formula & symmetry & theory & crystallographic density Dx [g cm⁻³] & energy above the convex hull of competing phases [meV atom⁻¹] & cohesive energy [eV atom⁻¹] \\
\hline
SrZn2Si2O7 & Cmcm & DFT (r2SCAN) & 4.00 & 9 & 5.51 \\